DFT results

initially clean InP(110) after adsorption of 8.2 I atoms per nm², 1.47 nm² surface cell by r2SCAN+rVV10 (remark: a rebuilt layer, which a real surface needn't reach; from a provisional projection) → mean ICOHP of the intact back bonds to P before the modification (surface In bonded to 1 I of the added atoms) -4.62 eV, mean ICOHP of the intact back bonds to P after the modification (surface In bonded to 1 I of the added atoms) -4.33 eV